[HSE12s+SOC] Ti6PtAg (Pm-3) (remark: doubtful: the average over energy may be far from the value at the Fermi level itself, and can even change the other way): DOS near EF (about ±0.2 eV) = 0.763 states/eV per atom
[r2SCAN+SOC] Co2CuAl (Fm-3m), in the Rh2CuAl lattice: DOS near EF (about ±0.2 eV) = 1.064 states/eV per atom, maximum site-projected spin moment = 1.418 μ_B, maximum absolute local orbital moment = 0.094 μ_B
[PBEsol] Sn3Ge2C (I-4m2), -2% uniaxial deformation along [001]: DOS near EF (about ±0.2 eV) = 0.161 states/eV per atom, strain energy per atom = 2.019 meV/atom, applied uniaxial stress (σ > 0 for tension) = -1.322 GPa
[PBEsol] ZrTiNb2N4 (Pmmm): DOS near EF (about ±0.2 eV) = 0.457 states/eV per atom, Hill-averaged shear modulus GH = 162.7 GPa, E_VRH = 414.4 GPa, ν (Hill average) = 0.274, vL (polycrystal) = 8.339 km/s, speed of sound (shear waves, polycrystal) = 4.655 km/s
[WC] Ta2WNb2 (I4mm): DOS near EF (about ±0.2 eV) = 1.147 states/eV per atom
[optPBE-vdW] SnTe2 (Pnnm): DOS near EF (about ±0.2 eV) = 0.270 states/eV per atom
[MVS] IrAgCu2 (P4/mmm), under 2.5 GPa pressure: DOS near EF (about ±0.2 eV) = 0.816 states/eV per atom, Fermi-surface average of vF = 3.736 10⁵ m/s
[M06-SX] Hf2IrAl3 (R-3m): DOS near EF (about ±0.2 eV) = 0.327 states/eV per atom
[TASK] Ga2Al2N3As (Cm): DOS near EF (about ±0.2 eV) = 0.044 states/eV per atom
[PBEsol+SOC] rock-salt SnAs (Fm-3m), at 1 GPa: DOS near EF (about ±0.2 eV) = 0.312 states/eV per atom, Fermi-surface average of vF = 15.07 10⁵ m/s
[r2SCAN+rVV10+SOC] SrInSn (P6_3mc), in the SrHgSn lattice: DOS near EF (about ±0.2 eV) = 0.738 states/eV per atom
[rVV10] Ti2S3Te (P3m1): DOS near EF (about ±0.2 eV) = 0.403 states/eV per atom, Hill-averaged shear modulus GH = 22.67 GPa, E_VRH = 56.94 GPa, c11 = 112.1 GPa, c12 = 28.72 GPa, c13 = 14.10 GPa